Computed values

Calculations on Ho$_6$CoBi$_2$ (No. 189) with r²SCAN (remark: 4f levels left out) yield a calculated electronic band gap of 0.00 eV.

With HSE06, we obtain for Mg$_2$HgZnS$_4$ (No. 121) a calculated electronic band gap of 2.83 eV.

Calculations on Na5GaF8 (Cmmm) with G0W0 with spin-orbit coupling yield a calculated electronic band gap of 11.27 eV.

Calculations on BaZn(CO$_3$)$_2$ (No. 148) with r2SCAN+rVV10 yield a calculated electronic band gap of 4.48 eV.

With HSE06, we obtain for ThO$_2$ (No. 225) a calculated electronic band gap of 6.12 eV. In the lab, it shows a band gap of 5.5 eV (approximate).

Calculations on Ca$_2$(O$_2$)F$_2$ (No. 164) with r2SCAN+rVV10 yield a calculated electronic band gap of 3.96 eV.

With HSE06, we obtain for Ti$_2$Sn$_3$O$_{10}$ (No. 35) a calculated electronic band gap of 3.59 eV.

Calculations on Zr4BN3 (Pm-3m) with r²SCAN yield a calculated electronic band gap of 0.00 eV.

With an optimally tuned hybrid with spin-orbit coupling, we obtain for SrBi2O6 (P-31m) a calculated electronic band gap of 3.28 eV. When it is measured, the optical gap is 2.0 eV (diffuse reflectance).

Calculations on ZrMn$_6$Sn$_6$ (No. 191) with r²SCAN yield a calculated electronic band gap of 0.00 eV.

Calculations on Ca$_5$P$_8$ (No. 12) with HSE06 yield a calculated electronic band gap of 1.88 eV.

With HSE06, we obtain for Ga$_2$PbTe (No. 122) a calculated electronic band gap of 0.00 eV.

Calculations on Na$_2$MgGeTe$_4$ (No. 121) with HSE06 yield a calculated electronic band gap of 0.95 eV.

Calculations on BaSO$_4$ (No. 141) with HSE06 yield a calculated electronic band gap of 7.74 eV.

Calculations on rocksalt KCl with DD-r2SCANH yield a calculated electronic band gap of 8.94 eV. Experimentally, it has a band gap of 8.5 eV (NaCl type).

With r²SCAN, we obtain for Ti$_4$MoCo (No. 38) a calculated electronic band gap of 0.00 eV.